LDA gives a vdW bilayer of GaSe with zero twist angle and AbbA BccB stacking (2 GPa out-of-plane compression, bottom-to-top site notation, anions capitalized) (remark: not checked against measurements) a calculated electronic band gap of 1.43 eV.
HSE06 on r²SCAN geometries predicts that tin dioxide (SnO2) in P4_2/mnm, #136 (rutile-type lattice, shear plane (110), shear direction [001], with relaxation of all other stresses) (remark: the same calculation in r2SCAN missed its lab check) has an estimated ideal shear strength (ISS) at the peak strain from r2SCAN of 20.8 GPa.